First-principles data

Hf2Ta3WC6 (space group C2); PBE; E_f -0.66 eV/atom
N6Nb2Ta2WZr (space group No. 174); PET-OMat-S (machine-learned potential) (remark: without LO-TO splitting); ω_max(Γ) 650 cm-1
BN (space group No. 194), biaxially strained by +1% in the (0001) plane; GW (G0W0 from PBE); calculated E_g 5.15 eV; vs expt.: unstrained BN (hexagonal, P63/mmc): band gap = 6.5 eV (approximate value)
InPbS2 (space group No. 123); r2SCAN; DOS near E_F (about ±0.2 eV) 0.271 states/eV per atom; average band velocity magnitude at E_F 6.604 10⁵ m/s
InGaS2 (space group P4/mmm); PET-OMAD-S (machine-learned potential); cell volume per atom 19.9 Å^3/atom
Ag2CoF7In (space group No. 74); r2SCAN; magnetization M 0.27 Bohr magnetons per atom
Al4Co3Rh (space group No. 229); RPBE; DOS near E_F (about ±0.2 eV) 0.397 states/eV per atom
MnP (space group No. 62); LDA (remark: doubtful: a missing or small moment may come from starting with too little spin, or none); DOS near E_F (about ±0.2 eV) 1.016 states/eV per atom
AsFeP (space group No. 92); PBE; max. atomic spin moment m_s 1.440 μ_B
In3GaO6 (space group R3); PBE; cell volume per atom 12.4 Å^3/atom
Co2FeMnNi4 (space group No. 25), -0.5% axial strain in the [001] direction; PBEsol; maximum distance from Co to its first-shell neighbors 2.481 Å; mean strain normal to the load axis 0.184 %
HfSi8TaTi2 (space group No. 6); PBEsol; cell volume per atom 14.7 Å^3/atom
Ga6SSe2Te3, two-dimensional (2D) nanosheet; r2SCAN (remark: doubtful); conduction band minimum below the vacuum level 4.11 eV
Sb2Sc2SeTe5 (space group No. 160); SevenNet-0+D3(BJ) (machine-learned potential); E_f -0.75 eV/atom
ordered Hf0.5Zr0.5O2 (space group No. 115), biaxially strained by -0.8% in the (001) plane; PBE; cell volume per atom 11.1 Å^3/atom
ordered MnS0.5Te0.5 (space group No. 6), -0.75% axial strain in the [100] direction; PBE (remark: doubtful: the gap is so narrow that the bands may be inverted); m_e* 2.95 m_e